Calculated properties

r2SCAN+rVV10 run on GaCdAg2Se4 in Pmn21 finished: theoretical band gap = 0.00 eV